Crystal, Space group, Case, Theory, Remark, Result
Zr2TaNbTe8, P-3m1, "neutral Nb_Zr, 36-atom cell", r²SCAN, -, DOS near EF (about ±0.4 eV) 0.506 states/eV per atom
CaY2Cu2Al7, C2/m, "neutral C_i, 36-atom cell", HSE06, -, DOS near EF (about ±0.4 eV) 0.276 states/eV per atom
IrPtNi4Al6, P1, "Ge substituting for Al (site 4 of 6), 1 in 18", PBEsol, -, DOS near EF (about ±0.4 eV) 0.380 states/eV per atom
Ru5Co, P-3m1, "Ag substituting for Ru (site 5 of 5), 2.5% Ag", TASK, -, DOS near EF (about ±0.4 eV) 0.869 states/eV per atom; spin polarization near the Fermi level -8.33 %; net magnetic moment of the simulation cell (spin only) 13.75 μ_B; highest spin magnetic moment among all atomic sites 1.854 μ_B
TaTi7Si7Ge, Pm, -, optB88-vdW, -, DOS near EF (about ±0.4 eV) 0.584 states/eV per atom
Cr2TaNbC4, R-3m, "Hf_Nb, 1 in 4", PBEsol, -, DOS near EF (about ±0.4 eV) 0.524 states/eV per atom; spin polarization near the Fermi level 27.64 %; highest spin magnetic moment among all atomic sites 1.204 μ_B
La3AlO, Pm-3m, "neutral H_i, 40-atom cell", HISS, -, DOS near EF (about ±0.4 eV) 0.470 states/eV per atom
Ba2SrRu3O9, R-3m, -, PBEsol, -, DOS near EF (about ±0.4 eV) 0.588 states/eV per atom
CrFe2GaC, P4/mmm, -, BEEF-vdW, -, DOS near EF (about ±0.4 eV) 0.922 states/eV per atom; spin polarization near the Fermi level -33.72 %; highest spin magnetic moment among all atomic sites 1.737 μ_B
Ca2Pt3CuGa4, P-4m2, "neutral Ca_Pt (4-fold site), 30-atom cell", r2SCAN+D3(BJ), -, DOS near EF (about ±0.4 eV) 0.455 states/eV per atom
Ti3Al3Si2C4, P-3m1, "neutral Al_Ti (6-fold site), 48-atom cell", WC, "doubtful: the cells may differ in a second way, such as a distortion that only some of them made, so their differences needn't come from the stated change", DOS near EF (about ±0.4 eV) 0.267 states/eV per atom
ζ-Cu10Sn3, P6_3/m, "Mn_Cu (site 1 of 4), 1 in 20", r²SCAN, -, DOS near EF (about ±0.4 eV) 0.236 states/eV per atom; spin polarization near the Fermi level -9.56 %; net magnetic moment of the simulation cell (spin only) 4.123 μ_B; highest spin magnetic moment among all atomic sites 4.087 μ_B
Ba2CuO2F2, I4/mmm, "neutral V_Cu, 35-atom cell", HSE06, -, DOS near EF (about ±0.4 eV) 0.093 states/eV per atom
Ge6C, C2/m, "Sb_Ge (site 5 of 6), 1 in 24", GFN1-xTB (tight binding), -, DOS near EF (about ±0.4 eV) 0.196 states/eV per atom
Ca2NbPt3Ge4, P-4m2, "neutral V_Ge (site 1 of 3), 30-atom cell", HLE17, -, DOS near EF (about ±0.4 eV) 0.499 states/eV per atom
YZnGa5, P4/mmm, "In_Ga (11-fold site), 1 in 20", HISS, -, DOS near EF (about ±0.4 eV) 0.283 states/eV per atom